Computed values

ordered In0.25Ga0.75Te in P63mc, hexagonal
functional: strained cells' stresses (r2SCAN+rVV10)
AMSET input longitudinal modulus: 46 GPa